We ran r²SCAN+rVV10 on Cmc21 SrBi2Ta2O9(110) on P-3m1 Ba3MgNb2O9(10-12) and found that its separation work is 1.73 J m-2, its shortest interatomic distance across the interface is 1.99 Å and its interface dipole barrier is 0.19 eV. We ran r²SCAN+rVV10 on orthorhombic AgCu2PS4(110) grown on chalcopyrite MgGeP2(100) and found that its separation work is 0.50 J m-2, its shortest interatomic distance across the interface is 2.14 Å and its interface dipole barrier is -0.30 eV. When Al(001) on ZrO2(001) (baddeleyite structure) is calculated with r²SCAN+rVV10 (remark: this method failed its lab check), the ideal work of separation (W_sep) is 1.31 J m-2, the work of adhesion W_ad (at most 2γ_metal) is 1.31 J m-2 and the contact angle θ is 85 °. When a K(110)/BN(0001) (layered boron nitride type) stack is calculated with r²SCAN+rVV10 (remark: this method failed its lab check), the ideal work of separation (W_sep) is 0.15 J m-2, the work of adhesion W_ad (at most 2γ_metal) is 0.15 J m-2 and the contact angle θ is 84 °. We ran r²SCAN+rVV10 on a Zr(0001)/matlockite-type LaOBr(001) stack (remark: this method failed a lab check: a work of adhesion's change between two substrates) and found that its ideal work of separation (W_sep) is 0.77 J m-2, its work of adhesion W_ad (at most 2γ_metal) is 0.77 J m-2 and its contact angle θ is 127 °. We ran r²SCAN+rVV10 on Fm-3m Cu(110) on Cmce Ta3I7(001) (remark: this method failed a lab check: work of separation) and found that its separation work is 0.52 J m-2. We ran r²SCAN+rVV10 on AgMg(110) on MgO(110) (rock salt structure) (remark: this method failed a lab check: a work of adhesion's change between two substrates) and found that its ideal work of separation (W_sep) is 1.61 J m-2, its work of adhesion W_ad (at most 2γ_metal) is 1.61 J m-2 and its contact angle θ is 62 °. When a Tl(0001)/delafossite-type PdCoO2(01−11) stack is calculated with r²SCAN+rVV10, the ideal work of separation (W_sep) is 1.64 J m-2, the work of adhesion W_ad (at most 2γ_metal) is 0.94 J m-2, the contact angle θ is 0 ° and the equilibrium interfacial distance d_0 is 1.40 Å.